Formula	Method	Remark	Work of separation (W_sep) [J/m^2]
fcc Cu Σ11[1-10](77-1)/(-5-57) ATGB	RPBE	not checked against measurements; a lower structure may exist; the work of separation may be too high; may not be converged; may depend on the cell's size	2.01
Σ = 25 [11-2] symmetrical tilt boundary with a (534) boundary plane in b.c.c. tungsten	DFT-PBEsol	not checked against measurements	5.47